Computed values

| formula | space group | system | observed | theory | result |
|---|---|---|---|---|---|
| NbFeBe | Imma | - | - | DFT (PBEsol) | volumetric mass density 7.40 g/cm3; energy above the convex hull of competing phases 16 meV per atom; DOS at EF 0.74 per eV per atom |
| Ca16GaGe15O48 | P-1 | - | - | r2SCANh | volumetric mass density 5.17 g/cm3; energy above the convex hull of competing phases 86 meV per atom |
| langasite-type Ba3Ga3O14Si2Ta | - | - | - | DFT (r2SCAN) | volumetric mass density 5.48 g/cm3; energy above the convex hull of competing phases -23 meV per atom; energy of cohesion 6.03 eV/atom |
| Al2Mo3O12 | Pbcn | - | - | r2SCAN+U | volumetric mass density 3.42 g/cm3; energy above the convex hull of competing phases -25 meV per atom |
| CuGe15Te8Se8 | P1 | - | - | DFT (r2SCAN) | volumetric mass density 5.57 g/cm3; energy above the convex hull of competing phases 69 meV per atom; energy of cohesion 3.23 eV/atom; DOS at EF 0.16 per eV per atom |
| ordered MgSe0.75S0.25 | R3m | - | - | r2SCAN+rVV10 | volumetric mass density 3.03 g/cm3; energy above the convex hull of competing phases 39 meV per atom; energy of cohesion 3.80 eV/atom |
| GaO16Ti7 | Immm | - | - | r2SCANh | volumetric mass density 4.44 g/cm3; energy above the convex hull of competing phases 81 meV per atom |
| BBaS3 | P1 | - | - | DFT (r2SCAN) | volumetric mass density 3.15 g/cm3; energy above the convex hull of competing phases 42 meV per atom; energy of cohesion 4.68 eV/atom |
| rhombohedral BaTiO3 | R3m | - | BaTiO3 (perovskite, P4mm): density 6 g/cm³ (approximate) | DFT (r2SCAN) | volumetric mass density 5.94 g/cm3; energy above the convex hull of competing phases -41 meV per atom; energy of cohesion 6.46 eV/atom |
| Nb4PdRu2Te12 | C2/m | - | - | r2SCAN+rVV10 | volumetric mass density 7.34 g/cm3; energy above the convex hull of competing phases 37 meV per atom; energy of cohesion 4.41 eV/atom; DOS at EF 0.49 per eV per atom |
| C5Ta2Zr3 | R-3m | - | - | DFT (r2SCAN) | volumetric mass density 9.47 g/cm3; energy above the convex hull of competing phases 6 meV per atom; energy of cohesion 8.00 eV/atom; DOS at EF 0.24 per eV per atom |
| In2Mg3Se6 | R3 | - | - | r2SCAN+rVV10 | volumetric mass density 4.23 g/cm3; energy above the convex hull of competing phases 39 meV per atom; energy of cohesion 3.53 eV/atom |
| AlHf2 | I4/mcm | - | density 10.283 g/cm³ (X-ray) | r2SCAN+rVV10 | volumetric mass density 10.59 g/cm3; energy above the convex hull of competing phases 41 meV per atom; energy of cohesion 6.01 eV/atom; DOS at EF 0.87 per eV per atom |
| NeNi32Ge16Si16 | P1 | no spin | - | DFT (r2SCAN) | volumetric mass density 7.04 g/cm3; energy of cohesion 4.67 eV/atom; DOS at EF 0.315 per eV per atom |
| CNSc4 | P2/m | - | - | revTPSS | volumetric mass density 3.38 g/cm3; DOS at EF 1.04 per eV per atom |
| RbMo3S3 | P63/m | - | - | DFT (r2SCAN) | volumetric mass density 4.92 g/cm3; energy of cohesion 4.73 eV/atom |
| Sc2Mg3Hg3 | R3m | - | - | DFT (r2SCAN) | volumetric mass density 7.65 g/cm3; energy above the convex hull of competing phases 13 meV per atom; energy of cohesion 2.19 eV/atom; DOS at EF 0.34 per eV per atom |
| HfNTi3 | C2/m | - | - | DFT (r2SCAN) | volumetric mass density 7.19 g/cm3; energy above the convex hull of competing phases 65 meV per atom; energy of cohesion 5.87 eV/atom; DOS at EF 0.45 per eV per atom |
| C2UZr | R-3m | - | - | DFT (PBEsol) | volumetric mass density 10.70 g/cm3; energy above the convex hull of competing phases 21 meV per atom; DOS at EF 0.69 per eV per atom |
| Hg3SSe2 | Cc | - | - | hybrid DFT (HSE06) | volumetric mass density 7.76 g/cm3; energy above the convex hull of competing phases 3 meV per atom |
| Ti3Si4 | Cmcm | - | - | DFT (PBEsol) | volumetric mass density 4.21 g/cm3; energy above the convex hull of competing phases 102 meV per atom; DOS at EF 0.50 per eV per atom |
| CeGe2NiPt | P21/m | - | - | DFT (r2SCAN) | volumetric mass density 9.96 g/cm3; energy above the convex hull of competing phases 16 meV per atom; energy of cohesion 5.25 eV/atom; DOS at EF 0.62 per eV per atom |
| Ca3Ga2Sn3O12 | I41/acd | - | - | DFT (r2SCAN) | volumetric mass density 5.22 g/cm3; energy above the convex hull of competing phases 10 meV per atom; energy of cohesion 5.19 eV/atom |
| O7PbTi3 | P21/m | - | density 5790 kg/m³ (monoclinic) | r2SCAN+rVV10 | volumetric mass density 5.80 g/cm3; energy above the convex hull of competing phases -4 meV per atom; energy of cohesion 6.47 eV/atom |